Computed values

bare W(110), (cyclopentadienyl)tris(dimethylamido)zirconium adsorbed on a full inhibitor layer of (dimethylamino)trimethylsilane (bound by SiMe3(NMe2) → SiC5H14N* + ½ H2; 2.0 per nm²), less one molecule per cell,, 1.48 nm² cell, gas at 10 Pa by transition-state theory on r²SCAN+rVV10 (remark: not checked against measurements; with estimated vibrations) => log10 of the equilibrium fractional coverage by the intact molecule at 250 °C, ignoring reactions 0.0
bare TiN(100), reaction CoCp2 → C10H9Co* + H* (by C-H scission, with the H going to the surface's N; CoCp2 = bis(cyclopentadienyl)cobalt), 1.16 nm² cell by RPBE//r²SCAN+rVV10 (remark: r2SCAN+rVV10 missed its lab check on barriers) => surface reaction barrier starting from the adsorbed state 1.32 eV, E<sub>TS</sub> relative to the separated reactants 1.60 eV
amorphous Al<sub>2</sub>O<sub>3</sub> film surface with an areal OH density of 7.2/nm², bis(2,4-dimethylpentadienyl)ruthenium adsorbed, 2.22 nm² cell, gas at 10 Pa by transition-state theory on r²SCAN+rVV10 (remark: not checked against measurements; one patch of a glass that a learned potential made; the slab has a lower form) => log10 of the equilibrium fractional coverage by the intact molecule at 250 °C, ignoring reactions -3.7
α-cristobalite SiO<sub>2</sub>(101) surface with 4.9 Si-H groups per nm², reaction Si-H* + RuO4 → Si-(RuO4·H)*, 1.63 nm² cell by rev-vdW-DF2//r²SCAN+rVV10 (remark: not checked against measurements) => adsorbed-product state energy with respect to the isolated reactants -2.73 eV